Simulation summary

formula  space group  system  theory  calculated bandgap energy [eV]
Ga2AlP3  I-4m2  -  GLLB-SC  2.68
cubic perovskite CsHgF3  Pm-3m  at 10 GPa  HSE06@PBE  2.51